| compound | space group | system | theory | calculated bandgap energy [eV] |
|---|---|---|---|---|
| trigonal ordered Sn1.25Si0.75Pb | P3m1, No. 156 | at p = 1 GPa | DFT-HSE06 | 0.00 |
| Ca2TiSnO6 | Fm-3m | - | WC | 3.19 |
| KLiCd3O4 | Cm | - | DFT-HSE06 | 2.05 |
| CoNi2 | C2/m | -3% uniaxial strain along [010], other dimensions held | DFT-r2SCAN | 0.00 |